WCr3O12 [Pm, #6], +3.6% biaxial strain in (001), no Poisson relaxation by vdW-DF → calculated electronic band gap 1.02 eV